Computed values

| Formula | Space group | System | Theory | E$_{form}$ [eV] |
|---|---|---|---|---|
| tetragonal In$_7$P$_2$As$_2$Sb$_3$ | No. 119 | neutral vacant As site (VAs), 28-atom host supercell, chemical potentials taken from the elemental phases | PET-OMat-S (machine-learned potential) | 1.81 |